Computed values

Compound & Symmetry & System & Method & Remark & Result & observed \\
\hline
non-crystalline HfO$_{2}$ with 6.7 surface OH groups per square nanometer & - & reaction AsH3 → AsH2* + H* (with the H going to the surface's O), 1.19 nm² surface unit cell, gas-phase pressure of 10 Pa & transition-state theory on optB88-vdW//r2SCAN+rVV10 & r2SCAN+rVV10 missed its lab check on sticking probabilities; one patch of a glass that a learned potential made; other bonds change too & Arrhenius activation energy of the reaction from the adsorbed state (250 °C) 0.82 eV; log10 of the rate constant of the reaction from the adsorbed state in s⁻¹ (250 °C) 3.9; log10 of the reverse rate constant in s⁻¹ (250 °C) 13.0; log10 of the forward rate per site in s⁻¹, ignoring the reverse reaction (250 °C) -2.3 & - \\
amorphous multicomponent oxide with In, Ga and Zn cations in a mole ratio of 1:3:2 & - & O atom (bonded to 1 In, 1 Ga and 1 Zn at 1.92 to 2.05 Å), pristine structure from quench run 7 & HSE06 on r2SCAN geometries & such values missed their lab check; a learned potential made the glass & quadrupole coupling C_Q of ¹⁷O -4.17 MHz & - \\
the sublimation In2(C2H6NO)2(Me)4(s) → In2(C2H6NO)2(Me)4(g) (C2H6NO has SMILES CN(C)[O-]) & - & molecular crystal, space group P21/c, 2 formula units per primitive cell, hypothetical packing copied from the Ga analogue & rev-vdW-DF2 & this method missed its lab check on differences between like compounds; the real compound may be bridged, and far less volatile & change in zero-point energy on sublimation -3.6 kJ/mol & - \\
β-Si3N4 & P63/m & Ti on Si's site, charge 0, atom: N with 2 Si at 1.71 Å and 1 Ti at 1.88 Å, 1.9 Å from the defect & r²SCAN & - & Bader charge of N (ground state) -2.05 e; change in the Bader charge of N (from the perfect crystal) 0.26 e & - \\
BePd$_{2}$ & I4/mmm & structure optimized with r2SCAN & r2SCAN with spin–orbit coupling + Boltzmann transport with a constant mean free path & not checked against measurements & transverse orbital magnetoresistance Δρ/ρ (averaged over three axes, with field times mean free path at 100 T nm) 0.31 %; transverse orbital magnetoresistance Δρ/ρ (averaged over three axes, with field times mean free path at 1000 T nm) 13 %; longitudinal orbital magnetoresistance Δρ/ρ (averaged over three axes, with field times mean free path at 100 T nm) 0.091 %; longitudinal orbital magnetoresistance Δρ/ρ (averaged over three axes, with field times mean free path at 1000 T nm) 3.6 % & - \\
gas-phase reaction MoO2(iPr-amd)2 + NH3 → MoO2(NH2)(iPr-amd) + HiPr-amd & - & iPr-amd: N,N'-diisopropylacetamidinato & ωB97M-V//PBE0-D3(BJ) & not checked against measurements & reaction enthalpy at 298 K 60.3 kJ/mol; Gibbs energy of reaction at 298 K and 1 bar 36 kJ/mol; Gibbs energy of reaction at 500 K and 1 bar 17 kJ/mol; Gibbs energy of reaction at 700 K and 1 bar -1 kJ/mol & - \\
dissociation of an isolated MnH(CO)₃ molecule into Mn(CO)₃ and H⁻ upon capture of a free electron & - & - & PBE0-D3(BJ)//ωB97X-D3(BJ) & not checked against measurements; a ground state's spin is unsure & thermochemical threshold energy at 0 K 1.81 eV & - \\
gaseous InF2I & - & name: difluoroiodoindium & r2SCAN-D4//ωB97X-D3(BJ) & not checked against measurements; probably a little low, as the bonds to iodine come out too short & vertical electron affinity 1.32 eV; anion vertical detachment energy 3.32 eV & - \\
a free-standing (100) film of 8 cation layers cut from monoclinic (P21/c) Hf0.5Zr0.5O2 & - & Hf and Zr in alternate planes, bare & r2SCAN+rVV10 & not checked against measurements & surface stress along the cell's 5.21 Å edge (positive if tensile) 0.80 N/m; surface stress perpendicular to the cell's 5.21 Å edge (positive if tensile) -0.52 N/m; magnitude of the shear surface stress along the cell's 5.21 Å edge 0.01 N/m & - \\
clean (0001) surface of ruthenium & - & pentakis(dimethylamido)tantalum adsorbed on a full inhibitor layer of butanethiol (bound by BuSH → C4H9S* + ½ H2; 5.7 per nm²), slab cell with a surface area of 1.57 nm² & transition-state theory on r2SCAN+rVV10 & not checked against measurements; with estimated vibrations & log10 of the rate constant of molecular desorption in s⁻¹ (150 °C) 12.8 & - \\
Ga$_{2}$RuLi & Fm$\bar{3}$m & grain-boundary-free, perfectly rough surfaces (p = 0), orientationally averaged & r2SCAN + a Boltzmann size-effect model & not checked against measurements; its bulk resistivity comes from a calculation that missed its lab check & square-wire resistivity at 295 K (5 nm wide) 40.1 μΩ cm; square-wire resistivity at 295 K (10 nm wide) 31.3 μΩ cm; square-wire resistivity at 295 K (20 nm wide) 27.1 μΩ cm; square-wire resistivity at 295 K (50 nm wide) 24.7 μΩ cm & - \\
AlTa$_{3}$C$_{2}$ & P6$_{3}$/mmc & - & PBEsol + Boltzmann transport & the same calculation in r2SCAN missed its lab check & phonon-limited resistivity at 295 K (along a) 21.6 μΩ cm; phonon-limited resistivity at 295 K (along c) 31.8 μΩ cm; phonon-limited resistivity at 295 K (averaged over directions) 24.2 μΩ cm & - \\
gas-phase reaction GeMe3(SMe) → GeMe3 + SMe & - & - & a collision-limit estimate on CCSD(T)//PBE0-D3(BJ) & not checked against measurements & log10 of an upper bound on the high-pressure rate constant in s⁻¹ (200 °C) -18.0; log10 of an upper bound on the high-pressure rate constant in s⁻¹ (300 °C) -11.7; log10 of an upper bound on the high-pressure rate constant in s⁻¹ (400 °C) -7.2 & - \\
the reaction cyclo[C(CH2CH3)(SiI2)CHCHCHCH]* → cyclo[C(CH2CH3)(SiI)CHCHCHCH]* + I* on Ru/Si-terminated CsCl-type RuSi(110) & - & - & r2SCAN+rVV10//rev-vdW-DF2 & not checked against measurements & reaction energy (each species adsorbed separately) -0.35 eV & - \\
chlorine interstitial (Cl_i) in a-In-Ga-Zn-O with In:Ga:Zn = 1:4:1 & - & mean across sites, E$_{F}$ at CBM, reservoir ½Cl$_{2}$ & HISS & a learned potential made the glass; not checked against measurements & formation energy (charge -1) -1.38 eV & - \\
NiSi & Pnma & substrate-free layer, 0.77 nm thick, parallel to the (100) plane, atomic layers: 12, termination: Si on Ni (both surfaces), as-cut outer layer spacing: 0.87 Å, adsorbate: Cl (ordered, top surface), coverage: 5.4 atoms/nm² & RPBE on rescaled r2SCAN geometries & not checked against measurements & adsorption energy per Cl atom (against ½ Cl2, negative if bound, without zero-point energy) -1.85 eV & - \\
D022 Ga$_{3}$Hf & - & grain-boundary-free, perfectly rough surfaces (p = 0), orientationally averaged & PBEsol + a Boltzmann size-effect model & not checked against measurements; its bulk resistivity comes from a calculation that missed its lab check & thin-film resistivity at 295 K (5 nm thick) 24.9 μΩ cm; thin-film resistivity at 295 K (10 nm thick) 18.3 μΩ cm; thin-film resistivity at 295 K (20 nm thick) 14.7 μΩ cm; thin-film resistivity at 295 K (50 nm thick) 12.5 μΩ cm & - \\
the gas-phase reaction P(NHtBu)3 → P(NH2)(NHtBu)2 + Me2C=CH2 & - & - & transition-state theory on ωB97M(2)//PBE0-D3(BJ) & not checked against measurements & log10 of the high-pressure rate constant in s⁻¹ (200 °C) -18.2; log10 of the high-pressure rate constant in s⁻¹ (300 °C) -12.7; log10 of the high-pressure rate constant in s⁻¹ (400 °C) -8.7 & - \\
Cu & Fm$\bar{3}$m & Ru solute atom at the (111) surface, top-layer Ru_Cu substitution at the foot of the A step, unreconstructed (557) vicinal with 12.4 Å wide terraces, 1 Ru per 7.6 Å of step & GGA-PBEsol & - & height above the unrelaxed step edge -1.99 Å; offset from the unrelaxed step edge towards the lower terrace 1.50 Å; shortest Ru-Cu distance 2.50 Å & - \\
pair of neutral Cs and La atoms in vacuum & - & lowest electronic state identified & scalar-relativistic r2SCAN & - & highest occupied orbital energy (0.35 Å apart) -2.95 eV; highest occupied orbital energy (0.4 Å apart) -2.77 eV; highest occupied orbital energy (0.45 Å apart) -2.40 eV; highest occupied orbital energy (0.5 Å apart) -8.74 eV; highest occupied orbital energy (0.6 Å apart) -6.62 eV; highest occupied orbital energy (0.7 Å apart) -4.64 eV & - \\
the reaction CO2* → CO* + O* on Mo(111) & - & - & rev-vdW-DF2 & not checked against measurements & reaction energy (each species adsorbed separately) -0.59 eV & - \\
2×1-reconstructed Ge(100) with both atoms of each dimer terminated by one H apiece & - & reaction Ge-H* + SiH3Cl → Ge-SiH3* + HCl, slab cell with a surface area of 1.28 nm² & r2SCAN+rVV10 & not checked against measurements & reaction energy (from the separated reactants to the adsorbed products) 0.30 eV; reaction energy (from the separated reactants to the separated products) 0.49 eV; desorption energy of the gaseous product 0.19 eV & - \\
ZrO$_{2}$, tetragonal, S.G. P42/nmc, cation sites 6.25% Ga and 6.25% Nb & - & σ = 0, single SQS configuration, Zr$_{28}$Ga$_{2}$Nb$_{2}$O$_{64}$ & HSE & not checked against measurements; the tetragonal cell is distorted, and is tetragonal only on average; the cell is held, and may deform if free & mean optical permittivity 4.70 & - \\
SiH$_{3}$SiH$_{2}$ adsorbate on a tetragonal MoSi$_{2}$(112) slab with Si termination and a pre-existing O adlayer of 7.3 atoms nm⁻² & - & lateral cell area: 1.24 nm² & r2SCAN+rVV10//rev-vdW-DF2 & the same calculation in rev-vdW-DF2 missed its lab check on clean surfaces; the surface itself rearranges; the layer rearranges into a lower form than its reference; the layer has a lower arrangement that the search missed; may include a further rebuilding of the surface & formation energy (against SiH4(g) and H2(g)) -0.71 eV; change in adsorption energy from the clean surface (positive if weaker) 0.25 eV & - \\
zinc-blende GaAs & F-43m & Co on Ga's site & r2SCAN with HSE06 band edges & spin-orbit coupling matters here, and is left out; less sure for a partly filled d or f shell; this method missed its lab check & transition level above valence band (0/-1) 0.19 eV; transition level below conduction band (0/-1) 1.17 eV & GaAs (F-43m): defect level above the valence band = 0.16 eV (for Co, acceptor) \\
ferroelectric Pca2_1 Hf$_{0.5}$Zr$_{0.5}$O$_{2}$(001) film sandwiched between Ti-terminated TiN(111) electrodes under short-circuit conditions & - & 8 cation planes thick, ordered alloy, rock-salt TiN strained to fit the film, abrupt single-domain model, polarization counted from cubic fluorite, with 1 O added for each outermost cation at its top interface, at the bottom electrode & PBEsol on r2SCAN+rVV10 geometries & the same calculation in r2SCAN+rVV10 missed its lab check; a band edge is near the Fermi level in r2SCAN+rVV10, so carriers may spill into the film; includes any change in the interface's bonding & change in the electron barrier on polarization switching (pointing away from the electrode minus toward it) 0.35 eV & - \\
ZnO & - & substitutional Mg impurity at the Zn site (Mg$_\text{Zn}$), charge 0, C3v symmetry, atom: the defect's Mg, with 4 O as neighbours & r²SCAN & - & single-atom (Einstein) wavenumber (stiffest axis, with all other atoms held) 402 cm-1; single-atom (Einstein) wavenumber (middle axis, with all other atoms held) 401 cm-1; single-atom (Einstein) wavenumber (softest axis, with all other atoms held) 383 cm-1 & - \\
tetragonal (P42/nmc) HfO2 with Y on 12.5% of the cation sites and compensating vacancies on 3.12% of the O sites, with the dopants filling adjacent cation planes in turn, normal to the polar phase's a axis & - & unstrained Hf$_{28}$Y$_{4}$O$_{62}$ supercell & r2SCAN+rVV10 & the tetragonal cell is distorted, and is tetragonal only on average & volume per cation site 33.46 Å³ & - \\
gas-phase reaction InH2(OH) → InH2 + OH & - & - & CCSD(T)//PBE0-D3(BJ) & not checked against measurements & bond dissociation enthalpy at 298 K 389.2 kJ/mol & - \\
WF$_{5}$⁻ + H dissociation channel of electron attachment to an isolated WHF$_{5}$ molecule & - & - & ωB97M-V//ωB97X-D3(BJ) & not checked against measurements & thermochemical threshold energy at 0 K -0.44 eV & - \\
amorphous multicomponent oxide with In, Ga and Zn cations in a mole ratio of 2:1:1 & - & Zn atom (bonded to 4 O at 1.93 to 2.16 Å), pristine structure from quench run 7 & LAK on r2SCAN geometries & such values missed their lab check; a learned potential made the glass & quadrupole coupling C_Q of ⁶⁷Zn 24.8 MHz & - \\
amorphous InGaZnO$_{4}$ cooled from the melt at 3 K/ps & - & Zn atom (bonded to 5 O at 1.94 to 2.32 Å), pristine structure from quench run 5 & r²SCAN & such values missed their lab check; a learned potential made the glass & quadrupole coupling C_Q of ⁶⁷Zn -14.9 MHz; field-gradient asymmetry η 0.47 & - \\